Simulation summary

B20 RuGe by derived from HSE06, and from the study of doping limits (r2SCAN, against HSE06's band edges) -> Fermi energy range ΔEF between the two doping limits 1.85 eV
yttrium indium oxide (Y3InO6) (Ia-3, no. 206) by derived from HSE06, and from the study of doping limits (r2SCAN, against HSE06's band edges) -> Fermi energy range ΔEF between the two doping limits 3.18 eV
calcium gallium nitride (Ca3Ga2N4) (I4_1/acd, no. 142) by derived from HSE06, and from the study of doping limits (r2SCAN, against HSE06's band edges) -> Fermi energy range ΔEF between the two doping limits 0.93 eV
In8SbAs7 (F-43m) by derived from HSE06, and from the study of doping limits (r2SCAN, against HSE06's band edges) -> Fermi energy range ΔEF between the two doping limits 1.99 eV